DFT results

SG4 run on Mg2Sc2Ag3Zn (P-4m2), neutral Ag-on-Mg antisite, 32-atom cell, from the pure elements (remark: doubtful: it includes the strain energy of another functional's geometry) finished: defect formation energy = 0.45 eV
r²SCAN run on TiRhCu(110) (I4mm, No. 107), d_slab = 11.1 Å finished: density of states N(E) averaged over approximately EF ± 0.2 eV = 0.689 states/eV per atom
GGA-PBEsol run on Rb₄OBr₂(100) (I4/mmm, No. 139), d_slab = 5.4 Å finished: E_surf = 0.13 J/m^2
r²SCAN run on Zr₅Ta₃C₄ (Cm, No. 8) finished: cell volume per atom = 15.9 Å^3/atom
HSE run on NbCo4Ni (F-43m), neutral Nb-on-Ni antisite, 24-atom cell finished: density of states N(E) averaged over approximately EF ± 0.4 eV = 0.456 states/eV per atom, degree of spin polarisation around EF = -6.82 %, largest on-site spin moment = 2.086 μB
WC run on YMnSi (Pnma) finished: density of states N(E) averaged over approximately EF ± 0.4 eV = 0.812 states/eV per atom, largest on-site spin moment = 3.100 μB
r²SCAN run on Sc₄GeS₂ (P2₁/m, No. 11), Al_Ge, 1/4 substitution finished: lattice constant a = 3.690 angstrom, lattice constant b = 12.30 angstrom, c-axis length = 6.307 angstrom, average nearest-neighbor distance at the 6-coordinate dopant site = 2.877 angstrom, ΔV_atom/V_atom = 0.670 %
r²SCAN run on La6AgGa (C2/m), Cu substituting for Ag, 1 in 4 finished: density of states N(E) averaged over approximately EF ± 0.4 eV = 1.131 states/eV per atom
r²SCAN run on In3GaP2Sb2 (Amm2) finished: polycrystalline shear modulus in the Voigt-Reuss-Hill approximation = 29.23 GPa, aggregate Young's modulus Y (VRH) = 74.67 GPa, Poisson's ratio (Voigt–Reuss–Hill average) = 0.278, Vickers hardness HV from an empirical formula = 4.413 GPa, longitudinal sound velocity vl (polycrystalline) = 4.273 km s⁻¹, transverse sound velocity vt of the polycrystalline aggregate = 2.372 km s⁻¹
HSE run on SrMgPdGe2 (I-4m2), (100) surface, 8.6 Å film (remark: doubtful) finished: density of states N(E) averaged over approximately EF ± 0.2 eV = 0.373 states/eV per atom
DFT-LDA run on AlB2-type ScB2 (P6/mmm), Sr substituting for Sc, 25% Sr finished: density of states N(E) averaged over approximately EF ± 0.4 eV = 0.368 states/eV per atom
HSE12s run on YPdAs2 (P4/nmm), (100) surface, 12.0 Å film finished: calculated energy band gap = 0.00 eV
r²SCAN run on Ca2ZrSnN4 (P2/m) finished: cell volume per atom = 13.3 Å^3/atom
BEEF-vdW run on Mg₃La₃PdIn₂(101̄0) (P6̄2m, No. 189), d_slab = 13.2 Å finished: work function φ = 3.18 eV
vdW-DF run on L12 TiIr3 (Pm-3m), In substituting for Ir, 1 in 24 finished: density of states N(E) averaged over approximately EF ± 0.4 eV = 0.701 states/eV per atom
HSE run on palladium(II) oxychloride (Pd₂OCl₂) (I4₁/amd, No. 141) finished: electron effective mass m* = 1.30 m_0
PBEsol+DMFT run on CrNi₅(101̄0) (P6̄2m, No. 189), d_slab = 3.7 Å finished: largest screened d-shell local moment in the paramagnetic phase = 3.711 μB, largest instantaneous d-electron local moment = 3.908 μB
r²SCAN run on CaCr₂B₆ (Immm, No. 71), neutral Nᵢ, 27-atom host supercell finished: greatest distance moved by any host atom = 0.257 angstrom
MACE-MPA-0 (machine-learned potential) run on ZrTi₂N₃ (P6̄2c, No. 190) finished: ΔEf = -1.37 eV atom⁻¹
GGA-PBEsol run on MgZr2Sn (I4/mmm), neutral Mg-on-Zr antisite, 36-atom cell finished: density of states N(E) averaged over approximately EF ± 0.4 eV = 0.682 states/eV per atom
SevenNet-0 (machine-learned potential) run on Ti₃MoRh₂ (P4/mmm, No. 123) finished: K0 = 172 GPa
DFT-LDA run on CaCdI4 (C2/m) (remark: doubtful) finished: directionally averaged hole effective mass (harmonic mean) = 0.765 m_0
BEEF-vdW run on SnPtO₄(100) (Cmmm, No. 65), d_slab = 9.8 Å finished: work function φ = 7.65 eV
r²SCAN run on lanthanum sesquisulfide (La₂S₃) (C2/m, No. 12) finished: lattice constant a = 7.391 angstrom, lattice constant b = 12.74 angstrom, c-axis length = 7.155 angstrom